{"compound": "WMoSe₄", "space_group": "P6̄m2", "system": "(0001) biaxial strain, ε = +0.75%", "method": "PET-OMAD-S+D3(BJ) (machine-learned potential)", "remark": "without LO-TO splitting", "highest phonon wavenumber at q = 0 (without LO–TO splitting) [cm-1]": 355}
{"compound": "HfZrSe₄", "space_group": "P3̄m1", "method": "PET-MAD-S 1.6 (machine-learned potential)", "remark": "doubtful: it includes the strain energy of another functional's geometry", "E_f [eV atom⁻¹]": -1.55}
{"compound": "Ag₃CuAl₈", "space_group": "C222", "method": "MACE-MPA-0 (machine-learned potential)", "shear modulus (VRH average) [GPa]": 20.22, "modulus of elasticity (Hill average) [GPa]": 56.24, "polycrystalline Poisson's ratio ν (Hill average)": 0.391, "longitudinal wave velocity of the polycrystalline aggregate [km s⁻¹]": 4.822, "speed of sound (shear waves, polycrystal) [km s⁻¹]": 2.040, "Debye temperature derived from elastic moduli [K]": 266.1}
{"compound": "Zn₄SSeTe₂", "space_group": "Cm", "method": "GGA-PBEsol", "average volume per atom [A^3/atom]": 24.3}
{"compound": "Mo", "method": "PW91", "electronic density of states near the Fermi level (within about 0.2 eV) [states/eV per atom]": 0.630, "mean Fermi speed [10⁵ m/s]": 7.963}
{"compound": "ZrS₂", "system": "2D slab, uniaxially strained by +0.75% along a shortest lattice vector", "method": "PBE0@PBE", "VBM depth below vacuum [eV]": 7.35}
{"compound": "NiSnBr₆", "space_group": "R3", "method": "LDA", "magnetic moment [Bohr magnetons per atom]": 0.25}
{"compound": "PbZrO3", "space_group": "Amm2", "system": "-1.6% uniaxial strain along [100]", "method": "GGA-PBE", "electron effective mass [m_0]": 0.36}
{"compound": "In₂TeS", "space_group": "Ima2", "system": "uniaxial [100] strain of -1%", "method": "MACE-MPA-0 (machine-learned potential)", "remark": "doubtful: it relaxed to a cell whose proportions differ from the given one's by over 8%", "energy difference ΔE with respect to the unstrained lattice [meV/atom]": 0.471, "uniaxial stress (tension positive) [GPa]": -0.469}
{"compound": "GeSi₂O₆", "space_group": "C222", "system": "[010] axis strained by +3%, remaining dimensions unchanged", "method": "HSE06@PBE", "computed electronic band gap [eV]": 6.15}
{"compound": "AlN", "system": "-2.4% (0001) biaxial strain, out-of-plane dimension fixed", "method": "MEAM (force field)", "energy difference ΔE with respect to the unstrained lattice [meV/atom]": 21.38, "⟨σ∥⟩ (tension positive) [GPa]": -14.50}
{"compound": "Bi₂RuAlO₆", "space_group": "Pmm2", "method": "GGA-PBE", "magnetic moment [Bohr magnetons per atom]": 0.11}
{"compound": "RuNbO₄", "space_group": "Cmmm", "method": "GGA-PBE", "E_f [eV atom⁻¹]": -1.81}
{"compound": "WSSe", "system": "2D slab", "method": "HSE03", "computed electronic band gap [eV]": 2.20}
{"compound": "NaLiBi₂O₆", "space_group": "R3", "method": "WC", "electron effective mass [m_0]": 0.52}
{"compound": "AgIn", "space_group": "P4mm", "system": "initially P4mm", "method": "SCAN", "remark": "doubtful: it includes the strain energy of another functional's geometry", "E_f [eV atom⁻¹]": 0.03}